Simulation summary

Within PBEsol, the Pb impurity on the (100) surface of Cu (Fm$\bar{3}$m) (unreconstructed vicinal (9 $\bar{1}$ 1) surface, steps along [011], terrace width 11.4 Å, one Pb per 7.6 Å of step length, Pb substituting for a step-edge Cu atom) is found to have a height relative to the unrelaxed step edge of 0.53 Å, a lateral offset from the unrelaxed step edge toward the lower terrace of 0.15 Å and a minimum Pb-Cu distance of 2.65 Å.